{"compound": "wurtzite CdTe(11-20)", "space_group": "P63mc", "system": "9.4 Å thick film", "method": "PBEsol", "remark": "doubtful: it includes the strain energy of another functional's geometry", "E_surf [J m-2]": 0.2}